Calculated properties

According to r2SCAN with spin–orbit coupling, tetragonal V-Fe-Co compound VFe2Co (P4/mmm, no. 123) has a MAE density of 0.12 MJ/m³, a MCA energy of 0.0091 meV per magnetic atom, a μ₀H_K of 0.25 T and a theoretical (BH)_max of 194 kJ/m³.

At the r2SCAN with spin–orbit coupling level, Sc6Fe2Cu (Immm) shows a MAE density of 0.015 MJ/m³ and a MCA energy of 0.0086 meV per magnetic atom.

According to r2SCAN with spin–orbit coupling, monoclinic NaFeV2O7 (sodium iron vanadium oxide) (C2, no. 5) has a MAE density of 0.0051 MJ/m³ and a MCA energy of 0.0045 meV per magnetic atom.

At the r2SCAN with spin–orbit coupling level, orthorhombic GdBiF6 (gadolinium bismuth fluoride) (Amm2, no. 38) shows a MAE density of 0.22 MJ/m³ and a MCA energy of 0.14 meV per magnetic atom.

According to r2SCAN with spin–orbit coupling, V2Te (P4/nmm) has a MAE density of -1.13 MJ/m³ and a MCA energy of -0.19 meV per magnetic atom.

According to r2SCAN with spin–orbit coupling, wurtzite MnO (P63mc, no. 186) has a MAE density of 0.10 MJ/m³ and a MCA energy of 0.017 meV per magnetic atom.

According to r2SCAN with spin–orbit coupling, tetragonal V-Mn-Co compound V3Mn4Co (P4/mmm, no. 123) has a MAE density of -0.27 MJ/m³ and a MCA energy of -0.022 meV per magnetic atom.

At the r2SCAN with spin–orbit coupling level, orthorhombic CoPdGe2 (cobalt palladium germanide) (Pmc21, no. 26) shows a MAE density of 0.043 MJ/m³ and a MCA energy of 0.016 meV per magnetic atom.

At the r2SCAN with spin–orbit coupling level, orthorhombic Cr2C (chromium carbide) (Pnma, no. 62) shows a MAE density of 0.13 MJ/m³ and a MCA energy of 0.011 meV per magnetic atom.

According to r2SCAN with spin–orbit coupling, FeRh2Ir (I4/mmm) has a MAE density of 0.0004 MJ/m³ and a MCA energy of 0.0001 meV per magnetic atom.

At the r2SCAN with spin–orbit coupling level, Hf3FeGa3Ge2 (P-62m) shows a MAE density of 0.43 MJ/m³ and a MCA energy of 0.40 meV per magnetic atom.

At the r2SCAN with spin–orbit coupling level, rhombohedral Sc-Co-Ni-Pd compound Sc4CoNi2Pd (R-3m, no. 166) shows a MAE density of -0.020 MJ/m³ and a MCA energy of -0.016 meV per magnetic atom.